Computed values

With DFT (PBEsol), we obtain for α-silicon nitride (remark: doubtful) a directionally averaged hole effective mass (harmonic mean) of 1.367 m₀.

Calculations on KAg2NbS4 [I-42m, No. 121] with DFT-LDA (remark: doubtful) yield a directionally averaged hole effective mass (harmonic mean) of 0.519 m₀.

Calculations on InGaZnO4 [R3m] (+1% uniaxial strain along [11-20]) with PBE+D3(BJ) yield a directionally averaged hole effective mass (harmonic mean) of 0.973 m₀, a strain energy Es of 0.558 meV atom⁻¹ and a uniaxial tensile stress (negative in compression) of 1.443 GPa.

Calculations on KAlSnO4 [P31c] with DFT (PBEsol) (remark: doubtful) yield a directionally averaged hole effective mass (harmonic mean) of 2.894 m₀.

With DFT (PBEsol), we obtain for cubic PbTiO3 [Pm-3m] (at 4 GPa) a directionally averaged hole effective mass (harmonic mean) of 0.406 m₀.

With DFT-LDA, we obtain for InAlO3 [R32] (+0.75% uniaxial strain along [1-100]) (remark: doubtful) a directionally averaged hole effective mass (harmonic mean) of 1.652 m₀.

With RPBE, we obtain for ordered CuIn0.5Al0.5O2 [P-3m1, No. 164] ((0001) plane strained biaxially by +1.6%, remaining dimensions unchanged) (remark: doubtful) a directionally averaged hole effective mass (harmonic mean) of 3.294 m₀.

Calculations on In2Al3BN6 [P3m1, No. 156] with DFT (PBE) (remark: doubtful: the gap is so narrow that the bands may be inverted) yield a directionally averaged hole effective mass (harmonic mean) of 0.530 m₀.